Hg<sub>2</sub>PdNpO<sub>6</sub> (C2/m) was studied in DFT (r2SCAN), where its electron band mass equals 1.90 m_e.
Within DFT (r2SCAN), Y3Al2Sn4 (C2/m) is found to have an elastic stiffness constant C<sub>46</sub> of 5.0 GPa.